Co2NiBe3 (space group P-3m1); r2SCAN; mean atomic volume: 8.5 Å^3/atom
BaPtI6 (space group C2/c); r2SCAN+rVV10; mean atomic volume: 38.8 Å^3/atom